Computed values

Ba<sub>4</sub>Ag<sub>2</sub>Ga [R-3m], neutral silver-on-gallium antisite, vs. pure elements, 28 atoms/cell by rev-vdW-DF2 (remark: doubtful: it includes the strain energy of another functional's geometry) → formation energy E<sub>f</sub> 0.3 eV